| Compound | Symmetry | Method | Remark | Ratio of bulk modulus to shear modulus | Compressional wave velocity [km/s] | Speed of sound (transverse waves) [km/s] | Debye sound velocity vD [km/s] | Debye characteristic temperature [K] | Minimum lattice thermal conductivity κ_min [W/m·K] |
|---|---|---|---|---|---|---|---|---|---|
| orthorhombic B4C4Ta7 | Immm, #71 | r²SCAN | metallic, and in good metals electrons carry most of the heat | 1.49 | 6.61 | 3.93 | 4.36 | 587 | 1.7 |